Q: What does DFT-r2SCAN give for LaAg5Al7 (Imm2)?
A: The spectral extent of optical hyperbolicity is 0.00 eV and the average interband ε₂ between 800 and 2500 nm is 37.

Q: What does DFT-r2SCAN give for Zr3Fe (C2/m)?
A: The spectral extent of optical hyperbolicity is 0.00 eV and the average interband ε₂ between 800 and 2500 nm is 49.

Q: What does DFT-r2SCAN give for Ti10Ga3Sb3 (P-62m)?
A: The spectral extent of optical hyperbolicity is 0.00 eV and the average interband ε₂ between 800 and 2500 nm is 34.

Task: estimate the DFT-r2SCAN result for Ta5Nb6Au (Immm).
Answer: spectral extent of optical hyperbolicity 0.00 eV and average interband ε₂ between 800 and 2500 nm 60

Q: What does DFT-r2SCAN give for Hf2V3Ir (R-3m)?
A: The spectral extent of optical hyperbolicity is 0.00 eV and the average interband ε₂ between 800 and 2500 nm is 51.

Task: estimate the DFT-r2SCAN result for SrCoNi (Imma).
Answer: spectral extent of optical hyperbolicity 0.00 eV and average interband ε₂ between 800 and 2500 nm 33

Q: What does DFT-r2SCAN give for NiAuZn6 (C2/m)?
A: The spectral extent of optical hyperbolicity is 0.00 eV and the average interband ε₂ between 800 and 2500 nm is 35.

Q: What does r2SCAN+rVV10 give for Sr6RhPd (Amm2)?
A: The spectral extent of optical hyperbolicity is 0.00 eV and the average interband ε₂ between 800 and 2500 nm is 29.

Task: estimate the DFT-r2SCAN result for Ti4CON2 (P2/m).
Answer: spectral extent of optical hyperbolicity 0.00 eV and average interband ε₂ between 800 and 2500 nm 29

Q: What does r2SCAN+rVV10 give for AgTe2Se3 (Immm)?
A: The spectral extent of optical hyperbolicity is 0.00 eV and the average interband ε₂ between 800 and 2500 nm is 58.

Task: estimate the DFT-r2SCAN result for Sr5InAl5 (P-6m2).
Answer: spectral extent of optical hyperbolicity 0.00 eV and average interband ε₂ between 800 and 2500 nm 30

Task: estimate the DFT-r2SCAN result for GdPt2Si2 (P4/nmm).
Answer: spectral extent of optical hyperbolicity 0.00 eV and average interband ε₂ between 800 and 2500 nm 25

Q: What does DFT-r2SCAN give for Ca2MgPt2 (Immm)?
A: The spectral extent of optical hyperbolicity is 0.00 eV and the average interband ε₂ between 800 and 2500 nm is 18.

Task: estimate the DFT-r2SCAN result for ScZr8 (I4/mmm).
Answer: spectral extent of optical hyperbolicity 0.00 eV and average interband ε₂ between 800 and 2500 nm 35

Q: What does DFT-r2SCAN give for W2FePt (I4/mmm)?
A: The spectral extent of optical hyperbolicity is 0.00 eV and the average interband ε₂ between 800 and 2500 nm is 55.

Task: estimate the r2SCAN+rVV10 result for La5Bi4S (Immm).
Answer: spectral extent of optical hyperbolicity 0.00 eV and average interband ε₂ between 800 and 2500 nm 4.8